formula, space group, system, experimental value, theory, remark, result
CsCl-type FeV, -, "(110) facet, slab thickness = 4.0 Å", -, DFT-PBEsol, -, density of states within about 0.2 eV of the Fermi level 0.927 states/eV per atom; largest spin moment on one atom 0.238 μB
Mg4AsCl5, #157, "Br incorporated on the Cl sublattice (BrCl) (site 2 of 2), 1 of 15 replaced", -, DFT-PBE, doubtful: it includes the strain energy of another functional's geometry, substitution energy 0.54 eV
rutile GeO2, P42/mnm, "neutral Ge vacancy, 24-atom cell", "undoped GeO2 (rutile, P42/mnm): band gap = 4.68 eV", DFT-r2SCAN, -, computed widest gap near the Fermi level 1.871 eV; computed gap between filled and empty levels 0.000 eV
CoRuGeSi, #4, "(001) facet, slab thickness = 9.4 Å", -, DFT-PBEsol, -, surface energy 2.13 J/m2
Mn3Zn2Al, P4/mmm, -, -, MACE-MPA-0 (machine-learned potential), -, lowest optical phonon at the zone centre (negative if imaginary) 111.8 cm⁻¹
SrHfCd4Sb4 (strontium hafnium cadmium antimonide), #10, -, -, DFT-PBEsol, -, density of states within about 0.4 eV of the Fermi level 0.381 states/eV per atom
CoNi2Si6, P-3m1, "(11-20) surface, 7.5 Å film", -, DFT-PBE, doubtful: it includes the strain energy of another functional's geometry, surface energy 1.36 J/m2
MoC (molybdenum carbide), #216, -, -, PET-OMat-S (machine-learned potential), -, volume 12.8 Å³/atom
ScInN2 (scandium indium nitride), #25, "neutral Sc-site vacancy (VSc) (site 1 of 3), 24-atom supercell", -, DFT-PBEsol, -, mean outward shift of the defect site's first shell of neighbours 0.162 Å; largest shift of a host atom 0.173 Å
InAlN2, P3m1, "neutral N vacancy (next to 1 Al and 3 In), 36-atom cell, from the pure elements", -, r2SCAN+D3(BJ), doubtful: it includes the strain energy of another functional's geometry, defect formation energy 2.54 eV
beta-La, -, -, -, r2SCAN+SOC, -, density of states within about 0.4 eV of the Fermi level 1.608 states/eV per atom
Hf2ZrSe4Te2, C2/m, -, -, DFT (LDA), -, density of states within about 0.4 eV of the Fermi level 0.228 states/eV per atom
L10 AuPd, -, "(110) facet, slab thickness = 12.0 Å", -, DFT-PBEsol, doubtful, density of states within about 0.2 eV of the Fermi level 0.730 states/eV per atom
2H-GaP, -, -, GaP (F-43m): formation enthalpy = -101 kJ/mol, PBEsol+D3(BJ), -, energy of formation -0.34 eV/atom
RhCo, P-6m2, "(11-20) surface, 5.2 Å film", -, DFT-PBEsol, -, largest spin moment on one atom 2.115 μB
vacancy-ordered double perovskite SnCs2Cl6, #225, "Ba incorporated on the Cs sublattice (BaCs), dopant: Ba, 25%", -, DFT-PBEsol, -, computed gap between filled and empty levels 0.000 eV
Li2IrReO6 (lithium iridium rhenium oxide), #148, "Zn incorporated on the Li sublattice (ZnLi), dopant: Zn, 12.5%", -, DFT-PBE, -, lattice constant a 5.155 Å; lattice constant c 13.36 Å; mean distance from the doped site to its 3 nearest neighbours 1.919 Å; change in volume per atom 1.064 %
Sc2YInAl2N6, P1, "C substituting for N (site 2 of 6), 8.33% C", -, DFT-PBE, -, net spin moment of the cell 1 μB; largest spin moment on one atom 0.348 μB
Co-Cu compound CoCu, #187, -, -, DFT-PBEsol, -, density of states within about 0.2 eV of the Fermi level 1.038 states/eV per atom; mean Fermi velocity 3.126 10⁵ m/s; spin polarisation near the Fermi level -66.32 %; shear modulus (Hill average) 73.26 GPa; Young's modulus (Hill average) 195.5 GPa; elastic constant C11 333.0 GPa
BC8 Ge, -, "substitutional Sb (SbGe), dopant: Sb, 3.12%", -, DFT-PBE, doubtful, density of states within about 0.4 eV of the Fermi level 0.260 states/eV per atom
Al3InN4 (aluminum indium nitride), #8, -, -, DFT-r2SCAN, -, volume 11.6 Å³/atom
SnGeSe2, #26, -, -, rev-vdW-DF2, -, volume 25.4 Å³/atom
Mo2Ti2CN, #119, "(100) facet, slab thickness = 8.5 Å", -, RPBE, -, work function 3.32 eV
hcp Pd, #194, "(10-10) facet, slab thickness = 14.1 Å", "Pd (fcc, Fm-3m): mean surface energy = 2.1 J/m²", DFT-PBEsol, -, surface energy 1.73 J/m2
InGaS3, R32, -, -, DFT-PBEsol, -, hole mass (harmonic mean over directions) 0.621 m_e; shear modulus (Hill average) 27.59 GPa; Young's modulus (Hill average) 74.82 GPa; elastic constant C11 138.1 GPa; elastic constant C12 79.69 GPa
Mo4S4SeTe3, #156, -, -, PET-OMat-S+D3(BJ) (machine-learned potential), -, shear modulus (Hill average) 35.20 GPa; Young's modulus (Hill average) 87.65 GPa; elastic constant C11 179.7 GPa; elastic constant C12 56.38 GPa; elastic constant C13 15.94 GPa; elastic constant C33 62.85 GPa
Ba4BiSb, I4mm, "(100) surface, 10.7 Å film", -, DFT-PBE, -, mean distance to the nearest neighbour 3.545 Å; distance between the film's outermost nuclei 9.800 Å; shortest distance between two atoms 3.387 Å
CrTaO4 (chromium tantalum oxide), #109, -, -, DFT-PBEsol, -, largest spin moment on one atom 2.307 μB
stannite-type GaZn2CuSe4, -, "Mg incorporated on the Cu sublattice (MgCu), 1 of 4 replaced", -, SevenNet-l3i5 (machine-learned potential), -, substitution energy -1.57 eV
ε-FeSi-type NiSi, -, "(001) facet, slab thickness = 6.8 Å", NiSi (Pnma): work function = 4.84 eV (approximate value), DFT-PBE, -, work function 4.60 eV
WNbSe2Te2, #187, -, -, DFT-r2SCAN, doubtful, density of states within about 0.4 eV of the Fermi level 0.482 states/eV per atom
HgCdSeTe, #156, -, -, DFT (LDA), -, shear modulus (Hill average) 14.11 GPa; Young's modulus (Hill average) 38.74 GPa; elastic constant C11 70.11 GPa; elastic constant C12 43.34 GPa; elastic constant C13 36.29 GPa; elastic constant C33 84.16 GPa